HISS run on interstitial hydrogen in amorphous indium–gallium–tin–zinc oxide, In:Ga:Sn:Zn = 2:1:1:2, 18 sampled sites that can trap electrons, Fermi level at the conduction band minimum (remark: a learned potential made the glass; not checked against measurements) finished: share of sites whose stable charge is +1 = 89 %, share of sites whose stable charge is -1 = 11 %
HSE06 (relaxed in HSE06) run on H interstitial in an amorphous In-Si mixed oxide (In:Si = 14:1 by moles of metal), 18 sampled sites that can trap electrons, Fermi level at the conduction band minimum (remark: a learned potential made the glass; not checked against measurements) finished: share of sites whose stable charge is +1 = 100 %
HSE06 (relaxed in HSE06) run on one H substituting for O in amorphous In-W-Zn oxide (In:W:Zn = 3:1:2), 11 sampled sites that can trap electrons, Fermi level at the conduction band minimum (remark: a learned potential made the glass; not checked against measurements; single trapped electrons weren't searched, and may be lower in hybrids) finished: share of sites whose stable charge is +1 = 64 %, share of sites whose stable charge is -1 = 36 %
HSE06 (relaxed in HSE06) run on V_O+H complex in a-InScO with In:Sc = 5:1, 5 sampled sites that can trap electrons, Fermi level at the conduction band minimum (remark: a learned potential made the glass; not checked against measurements) finished: share of sites whose stable charge is +1 = 100 %
r²SCAN run on V_O+H complex in a-SnZnO with Sn:Zn = 2:1, 6 sampled sites that can trap electrons, Fermi level at the conduction band minimum (remark: a learned potential made the glass; not checked against measurements) finished: share of sites whose stable charge is +1 = 100 %